Calculated properties

crystal, symmetry, system, theory, remark, maximum zone-center phonon frequency (no LO-TO splitting) [1/cm]
LaCuOSe, P4/nmm, +2% biaxial strain in the (001) plane, PBEsol, without LO-TO splitting, 420